Computed values

a-InGaZnO₄ at a low density of 5.24 g/cm³, In atom (bonded to 5 O; 3.57 Å from the defect) at an O vacancy holding one H (charge +1; as H on metal; the missing O was bonded to 2 In and 2 Zn; nearest metals In at 2.2 Å, Zn at 2.3 Å, Zn at 3.2 Å, In at 3.3 Å and Ga at 3.5 Å) by r2SCAN (remark: such values missed their lab check, which had only other elements; a learned potential made the glass; includes a lasting rearrangement of the glass; the sign means little, as η is near 1) -> quadrupole coupling C_Q of ¹¹⁵In 237 MHz, field-gradient asymmetry η 0.93